DFT results

1. In4S3SeTe2 (R3m): HISS calculated Eg 0.00 eV
2. Al4BP5 (R3m): evGW0@PBEsol calculated Eg 2.05 eV